{"compound": "Na₃NbSe₄", "space_group": "I-43m", "system": "neutral Nb antisite on the Na site, 32-atom cell", "method": "DFT (r2SCAN)", "average outward relaxation of the first-neighbor shell around the defect [angstrom]": -0.436, "max. displacement of host atoms [angstrom]": 0.510}
{"compound": "CaYPt₂", "space_group": "P4/mmm", "system": "neutral Ca antisite on the Y site, 32-atom cell", "method": "DFT (r2SCAN)", "average outward relaxation of the first-neighbor shell around the defect [angstrom]": 0.066, "max. displacement of host atoms [angstrom]": 0.067}
{"compound": "TiPd₄Al₃", "space_group": "R-3m", "system": "neutral Al-site vacancy (site 2 of 2), 32-atom cell", "method": "DFT (r2SCAN)", "average outward relaxation of the first-neighbor shell around the defect [angstrom]": 0.006, "max. displacement of host atoms [angstrom]": 0.052}
{"compound": "TiMo₂TaSi₄", "space_group": "Pmm2", "system": "neutral Si-site vacancy (next to 4 Mo, 6 Si, 1 Ta and 1 Ti), 32-atom cell", "method": "DFT (r2SCAN)", "average outward relaxation of the first-neighbor shell around the defect [angstrom]": -0.089, "max. displacement of host atoms [angstrom]": 0.483}
{"compound": "Co2PdNi", "space_group": "P-6m2", "system": "neutral Ni-on-Pd antisite, 36-atom cell", "method": "DFT (r2SCAN)", "average outward relaxation of the first-neighbor shell around the defect [angstrom]": -0.036, "max. displacement of host atoms [angstrom]": 0.045}
{"compound": "Mg3Pt12Ag", "space_group": "P4/mmm", "system": "neutral Mg-on-Pt antisite (site 3 of 5), 32-atom cell", "method": "DFT (r2SCAN)", "average outward relaxation of the first-neighbor shell around the defect [angstrom]": -0.013, "max. displacement of host atoms [angstrom]": 0.044}
{"compound": "In₂Ga₈P₅Sb₅", "space_group": "Cm", "system": "neutral Sb-site vacancy (site 1 of 5), 40-atom cell", "method": "DFT (r2SCAN)", "average outward relaxation of the first-neighbor shell around the defect [angstrom]": -0.296, "max. displacement of host atoms [angstrom]": 0.769}
{"compound": "In12GaSn3", "space_group": "P4/mmm", "system": "neutral Sn-on-In antisite (site 5 of 5), 32-atom cell", "method": "DFT (r2SCAN)", "average outward relaxation of the first-neighbor shell around the defect [angstrom]": 0.001, "max. displacement of host atoms [angstrom]": 0.085}
{"compound": "KBO₂", "space_group": "R-3c", "system": "neutral B-site vacancy, 48-atom cell", "method": "hybrid DFT (HSE06)", "average outward relaxation of the first-neighbor shell around the defect [angstrom]": -0.291, "max. displacement of host atoms [angstrom]": 1.275}
{"compound": "CsPb₂F₅", "space_group": "I4/mmm", "system": "neutral F-site vacancy (2-fold site), 32-atom cell", "method": "hybrid DFT (HSE06)", "average outward relaxation of the first-neighbor shell around the defect [angstrom]": -0.220, "max. displacement of host atoms [angstrom]": 0.220}
{"compound": "CsVF3", "space_group": "Pm-3m", "system": "neutral F vacancy, 40-atom cell", "method": "DFT (r2SCAN)", "average outward relaxation of the first-neighbor shell around the defect [angstrom]": -0.012, "max. displacement of host atoms [angstrom]": 0.054}
{"compound": "Sc₄InGeC₂", "space_group": "P-6m2", "system": "neutral C-site vacancy, 32-atom cell", "method": "DFT (r2SCAN)", "average outward relaxation of the first-neighbor shell around the defect [angstrom]": 0.085, "max. displacement of host atoms [angstrom]": 0.276}
{"compound": "InGa₆As₄Sb₃", "space_group": "P1", "system": "neutral Sb antisite on the Ga site (site 2 of 6), 28-atom cell", "method": "DFT (r2SCAN)", "average outward relaxation of the first-neighbor shell around the defect [angstrom]": 0.262, "max. displacement of host atoms [angstrom]": 0.380}
{"compound": "Hf₆Fe₅Ni", "space_group": "Immm", "system": "neutral Fe-site vacancy (site 2 of 3), 24-atom cell", "method": "DFT (r2SCAN)", "average outward relaxation of the first-neighbor shell around the defect [angstrom]": -0.045, "max. displacement of host atoms [angstrom]": 0.056}
{"compound": "ordered Sn₀.₀₆₂₅Si₀.₄₃₇₅Ge₀.₅", "space_group": "Amm2", "system": "neutral Si-site vacancy (site 3 of 4), 48-atom cell", "method": "DFT (r2SCAN)", "average outward relaxation of the first-neighbor shell around the defect [angstrom]": -0.161, "max. displacement of host atoms [angstrom]": 0.174}
{"compound": "InGa₂Al₂N₅", "space_group": "Imm2", "system": "neutral In antisite on the Al site, 30-atom cell", "method": "hybrid DFT (HSE06)", "average outward relaxation of the first-neighbor shell around the defect [angstrom]": 0.200, "max. displacement of host atoms [angstrom]": 0.211}
{"compound": "Ta₄B₃Sn", "space_group": "P6₃/mmc", "system": "neutral B-site vacancy (site 1 of 2), 48-atom cell", "method": "DFT (r2SCAN)", "average outward relaxation of the first-neighbor shell around the defect [angstrom]": 0.076, "max. displacement of host atoms [angstrom]": 0.076}
{"compound": "Nb₂Fe", "space_group": "I4/mmm", "system": "neutral Nb-site vacancy, 27-atom cell", "method": "DFT (PBEsol)", "average outward relaxation of the first-neighbor shell around the defect [angstrom]": -0.053, "max. displacement of host atoms [angstrom]": 1.423}
{"compound": "BaAuCu", "space_group": "P-6m2", "system": "neutral Au-site vacancy, 24-atom cell", "method": "DFT (r2SCAN)", "average outward relaxation of the first-neighbor shell around the defect [angstrom]": 0.151, "max. displacement of host atoms [angstrom]": 0.151}
{"compound": "Co₆Ni₃Cu", "space_group": "Amm2", "system": "neutral Co-site vacancy (next to 7 Co, 1 Cu and 4 Ni), 30-atom cell", "method": "DFT (r2SCAN)", "average outward relaxation of the first-neighbor shell around the defect [angstrom]": -0.025, "max. displacement of host atoms [angstrom]": 0.068}
{"compound": "HCrO₂", "space_group": "Cc", "system": "neutral H-site vacancy, 32-atom cell", "method": "DFT (r2SCAN)", "average outward relaxation of the first-neighbor shell around the defect [angstrom]": 0.160, "max. displacement of host atoms [angstrom]": 0.167}
{"compound": "Mg₅Au₄Ge", "space_group": "P4/mmm", "system": "neutral Mg-site vacancy (site 3 of 3), 40-atom cell", "method": "DFT (r2SCAN)", "remark": "doubtful: the result may have an error that comes from the set-up or the analysis", "average outward relaxation of the first-neighbor shell around the defect [angstrom]": -0.103}
{"compound": "Rh₅Ga₂Ge", "space_group": "Pbam", "system": "neutral Ga antisite on the Rh site (next to 4 Ga, 1 Ge and 8 Rh), 32-atom cell", "method": "DFT (r2SCAN)", "average outward relaxation of the first-neighbor shell around the defect [angstrom]": 0.003, "max. displacement of host atoms [angstrom]": 0.189}
{"compound": "Fe₅Co₂Ni", "space_group": "I4/mmm", "system": "neutral Co-site vacancy, 32-atom cell", "method": "DFT (PBEsol)", "average outward relaxation of the first-neighbor shell around the defect [angstrom]": -0.087, "max. displacement of host atoms [angstrom]": 0.087}